Calculations on Ti(Nb) in CuNbS₃ (space group Pnma) with r²SCAN with HSE06 band edges yield an ε(−/0) − Ev of 0.04 eV and an Ec − ε(−/0) of 0.97 eV.
With r²SCAN, we obtain for the (001) surface of Mg2OS (space group Pmmn) (ending in MgS over O) a γ_surf of 0.66 J/m2.